DFT results

With ωB97M-V//ωB97X-D3(BJ), we obtain for dissociative electron ionisation of an isolated IrI molecule into Ir⁺, neutral I and 2 outgoing electrons (remark: not checked against measurements; includes a large, rough spin-orbit shift; a ground state's spin is unsure) an Eth (thermochemical, 0 K) of 11.44 eV.
With r²SCAN, we obtain for Ru2Si (space group Pnma) (remark: not checked against measurements) an areal ballistic conductance for transport normal to the (001) plane of 0.544 ×10¹⁵ S/m², an areal ballistic conductance for transport normal to the (100) plane of 0.502 ×10¹⁵ S/m², an areal ballistic conductance for transport normal to the (010) plane of 0.754 ×10¹⁵ S/m², an areal ballistic conductance for transport normal to the (110) plane of 0.655 ×10¹⁵ S/m², an areal ballistic conductance for transport normal to the (101) plane of 0.547 ×10¹⁵ S/m² and an areal ballistic conductance for transport normal to the (011) plane of 0.697 ×10¹⁵ S/m².
Calculations on the homogeneous gas-phase protolytic reaction between Zn(CH3)2 and N2H4 producing Zn(NH2NH)(CH3) and CH4 with ωB97M-V//ωB97X-D3(BJ) (remark: this method missed its lab check on activation energies) yield a 298 K activation enthalpy for the singlet channel measured from the separated-reactant asymptote of 104.4 kJ/mol.
Calculations on a Ti dopant on a Si site in β-trisilicon tetranitride (space group No. 176) (charge -2, spin 1, about Cs symmetry, nucleus: Si with 4 N at 1.72 to 1.74 Å, 4.66 Å from the atom with the most spin) with HSE06 yield a ∫(ρ↑ − ρ↓) dV over the atom's Voronoi cell of 0.007 electrons, a spin-up minus spin-down s occupation in the atom's PAW sphere of 0.003 electrons, a local p-channel spin population (PAW-sphere projection) of 0.003 electrons and an integrated d spin density inside the atomic PAW sphere of 0.001 electrons.